Simulation summary

| formula | system | functional | remark | result |
|---|---|---|---|---|
| H-terminated Si(001)-(2×1) under −3.0% biaxial strain | reaction PH3(g) + H* → PH2* + H2(g) (exchange with a surface group; the two bonds swap partners) at a surface Si atom, slab model with a 2.22 nm² lateral cell | HSE06-D3(BJ)//r2SCAN+rVV10 | not checked against measurements | ΔE‡ (from the adsorbed state) 2.12 eV; ΔE‡ measured from the infinitely separated reactants 1.85 eV; barrier for the back reaction of the adsorbed products 2.24 eV; energetic span δE, max(E$_j$ − E$_i$) with state j after state i, desorption included 2.12 eV |
| a-SiO$_2$ with a surface OH coverage of 4.1 per nm² | reaction O-H* + InCp → O-In* + CpH (InCp = (cyclopentadienyl)indium), 1.45 nm² of surface per supercell | ωB97M-V//r2SCAN+rVV10 | r2SCAN+rVV10 missed its lab check on barriers; one patch of a glass that a learned potential made; the adsorbed and transition states count from slightly different forms of the surface; the slab has a lower form | barrier height measured from the adsorbed state 1.04 eV |